Simulation summary

chlorinated m-HfO2(-111), Cl areal density 9.2 × 10¹⁴ cm⁻², ligand transfer Cl* + Hdmae → dmae* + HCl (dmae = 2-dimethylaminoethoxide), which hands dmae to a top Hf atom (originally bonded to 4 O and 3 Cl), 1.31 nm² supercell by rev-vdW-DF2//r²SCAN+rVV10 (remark: r2SCAN+rVV10 missed its lab check on barriers; a lower path may exist; includes the strain of a crowded layer) => activation barrier relative to the adsorbed state 1.17 eV, transition-state energy relative to the separated reactants 0.53 eV, overall barrier including desorption (largest rise from any state to a later one) 1.17 eV
S diffusion along the Σ13 (431)[-111] symmetric tilt grain boundary in fcc Cu by PBEsol (remark: the same calculation in r2SCAN missed its lab check; may depend on the cell's width) => sum of migration energy along [-111] and any defect formation energy 1.31 eV, minimum activation energy over directions, referenced to bulk diffusion -0.30 eV, effective boundary activation energy with segregation, Q_gb + E_seg, minus the bulk activation energy (lowest-Q direction) -1.31 eV
Cl adsorbed on the Si-terminated (112) surface of tetragonal WSi2 with 14.5 preadsorbed O atoms per nm², supercell area of 1.24 nm² by rev-vdW-DF2 (remark: this method missed its lab check on clean surfaces; the surface itself rearranges; the layer rearranges into a higher form than its reference, and a lower one may exist; the layer has a lower arrangement that the search missed; may include a further rebuilding of the surface) => adsorption energy, with more negative values meaning stronger binding -3.92 eV, adsorption energy relative to that on the clean surface (positive = destabilized) -0.10 eV
gas-phase dissociative electron attachment e⁻ + CoCp(PMe3) → Co(PMe3) + Cp⁻ by ωB97M-V//ωB97X-D3(BJ) (remark: not checked against measurements; a ground state's spin is unsure; spin-contaminated) => thermochemical threshold at 0 K 2.15 eV